Computed values

compound & symmetry & case & theory & remark & result & experiment \\
\hline
RhLa$_{6}$Sb$_{2}$ & P31m, #157 & - & HISS & - & density of states within about 0.4 eV of the Fermi level 0.988 states/eV per atom & - \\
Y4LuP5 & I4/m & - & GGA-PBEsol & - & density of states within about 0.4 eV of the Fermi level 0.130 states/eV per atom & - \\
InAgNi$_{4}$ & F-43m, #216 & Co replacing Ni (Co$_{Ni}$), sublattice concentration 1/16 & HISS & - & density of states within about 0.4 eV of the Fermi level 0.274 states/eV per atom; spin polarisation near the Fermi level -18.09 %; net spin moment of the cell 13.31 μB; largest spin moment on one atom 1.805 μB & - \\
NbCrCN & P4/mmm, #123 & O replacing N (O$_{N}$), sublattice concentration 1/8 & r²SCAN & - & density of states within about 0.4 eV of the Fermi level 0.348 states/eV per atom; net spin moment of the cell 0.000 μB; largest spin moment on one atom 2.729 μB & - \\
Al$_{3}$NiRh$_{2}$TiHf$_{2}$ & Amm2, #38 & neutral Al vacancy (V$_{Al}$) (4-fold site), simulation box of 27 atoms & GGA-PBEsol & - & density of states within about 0.4 eV of the Fermi level 0.577 states/eV per atom & - \\
Zr2PdAl & P4/mmm & Ta substituting for Zr, 1 in 16 & GGA-PBEsol & - & density of states within about 0.4 eV of the Fermi level 0.713 states/eV per atom & - \\
NbZr$_{6}$C$_{7}$ & R-3m, #166 & - & HSE06 & - & density of states within about 0.4 eV of the Fermi level 0.159 states/eV per atom & - \\
Ir$_{3}$Ta & R-3m, #166 & - & MS1 & - & density of states within about 0.4 eV of the Fermi level 0.382 states/eV per atom & - \\
CrCu$_{6}$O$_{8}$ & Fm-3m, #225 & - & OFR2 & - & density of states within about 0.4 eV of the Fermi level 0.378 states/eV per atom; spin polarisation near the Fermi level -1.72 %; largest spin moment on one atom 2.286 μB & - \\
Ba2Pd4GaSb3 & P-4m2 & neutral Ga-on-Pd antisite (site 2 of 3), 30-atom cell & r²SCAN & - & density of states within about 0.4 eV of the Fermi level 0.461 states/eV per atom & - \\
HfAuAl & P-6m2 & - & HSE06 & doubtful & density of states within about 0.4 eV of the Fermi level 0.389 states/eV per atom & - \\
ordered Cu$_{3}$In$_{0.5}$Ga$_{0.5}$ & P-6m2, #187 & - & HSE06 & - & density of states within about 0.4 eV of the Fermi level 0.239 states/eV per atom & - \\
γ-Ti$_{3}$O$_{5}$ & C2/c, #15 & Se replacing O (Se$_{O}$) (site 1 of 3), sublattice concentration 1/20 & PBEsol+U & doubtful: the average over energy may be far from the value at the Fermi level itself, and can even change the other way & density of states within about 0.4 eV of the Fermi level 0.450 states/eV per atom & - \\
ordered BaMg$_{2}$In$_{1.5}$Ga$_{0.5}$ & C222, #21 & Sn replacing In (Sn$_{In}$) (5-fold site), sublattice concentration 1/9 & r²SCAN & - & density of states within about 0.4 eV of the Fermi level 0.532 states/eV per atom & - \\
Ta$_{3}$CN$_{2}$ & P-6m2, #187 & S replacing N (S$_{N}$) (site 1 of 2), sublattice concentration 1/16 & HSE06 & - & density of states within about 0.4 eV of the Fermi level 0.255 states/eV per atom & - \\
VNb$_{2}$Ta$_{2}$N$_{5}$ & P-6m2, #187 & neutral vanadium-on-Ta antisite, simulation box of 40 atoms & SOGGA & - & density of states within about 0.4 eV of the Fermi level 0.163 states/eV per atom & - \\
Nb6Mo5Ge & C2/m & - & AM05 & - & density of states within about 0.4 eV of the Fermi level 0.639 states/eV per atom & - \\
Hf2RuSi2 & C2/m & neutral Hf vacancy (15-fold site), 30-atom cell & optB88-vdW & - & density of states within about 0.4 eV of the Fermi level 0.516 states/eV per atom & - \\
In4N2PAs & P1 & O substituting for N (site 1 of 2), 1 in 8 & GGA-PBEsol & - & density of states within about 0.4 eV of the Fermi level 0.140 states/eV per atom & - \\
Hf4CuP & P4/mcc & - & GGA-PBEsol & - & density of states within about 0.4 eV of the Fermi level 0.812 states/eV per atom & - \\
MnTi$_{4}$Se$_{8}$ & R-3m, #166 & Sb replacing Se (Sb$_{Se}$) (3-fold site), sublattice concentration 1/16 & AM05 & - & density of states within about 0.4 eV of the Fermi level 0.561 states/eV per atom; spin polarisation near the Fermi level -0.73 %; net spin moment of the cell 8.801 μB; largest spin moment on one atom 3.971 μB & - \\
tau-MnAl & P4/mmm & - & GGA-PBEsol & - & density of states within about 0.4 eV of the Fermi level 0.595 states/eV per atom; spin polarisation near the Fermi level -40.16 %; largest spin moment on one atom 2.221 μB & MnAl (τ, P4/mmm): ordered moment 1.94 μB (for Mn) \\
ordered Hf$_{0.5}$Zr$_{0.25}$Ti$_{0.25}$Te$_{2}$ & C2/m, #12 & - & r²SCAN+D3(BJ) & - & density of states within about 0.4 eV of the Fermi level 0.315 states/eV per atom & - \\
Pd$_{9}$Mn$_{2}$Zr & P4/mmm, #123 & Ag replacing Pd (Ag$_{Pd}$) (site 4 of 4), sublattice concentration 1/18 & r²SCAN & - & density of states within about 0.4 eV of the Fermi level 0.587 states/eV per atom; spin polarisation near the Fermi level 0.31 %; net spin moment of the cell 17.61 μB; largest spin moment on one atom 4.113 μB & - \\
BiSn$_{2}$Ni$_{3}$ & Cmcm, #63 & - & GGA-PBEsol & - & density of states within about 0.4 eV of the Fermi level 0.509 states/eV per atom & - \\
Sc4IrCu2Al & R-3m & Zn substituting for Cu, 1 in 8 & GGA-PBEsol & - & density of states within about 0.4 eV of the Fermi level 0.617 states/eV per atom & - \\
Pu$_{3}$Si$_{2}$ & P4/mbm, #127 & - & r²SCAN & - & density of states within about 0.4 eV of the Fermi level 1.647 states/eV per atom; spin polarisation near the Fermi level 72.72 %; largest spin moment on one atom 5.445 μB & - \\
Pd$_{3}$Ba$_{4}$ & I-43d, #220 & neutral Pd vacancy (V$_{Pd}$), simulation box of 28 atoms & r²SCAN & - & density of states within about 0.4 eV of the Fermi level 0.591 states/eV per atom & - \\
CuSc$_{3}$Mg$_{2}$ & P4/mmm, #123 & - & r²SCAN+SOC & - & density of states within about 0.4 eV of the Fermi level 0.851 states/eV per atom & - \\
In$_{2}$Ag$_{7}$Ba$_{3}$ & R-3m, #166 & - & GGA-PBEsol & - & density of states within about 0.4 eV of the Fermi level 0.517 states/eV per atom; shear modulus (Hill average) 16.41 GPa; Young's modulus (Hill average) 44.45 GPa; elastic constant C11 63.15 GPa; elastic constant C12 39.17 GPa; elastic constant C13 41.58 GPa & - \\
CuPdV$_{2}$ & P4/mmm, #123 & - & rMS-RPBEl & - & density of states within about 0.4 eV of the Fermi level 0.952 states/eV per atom & - \\
Ti2Sn & P63/mmc & Fe substituting for Sn, 1 in 12 & SG4 & - & density of states within about 0.4 eV of the Fermi level 1.054 states/eV per atom & - \\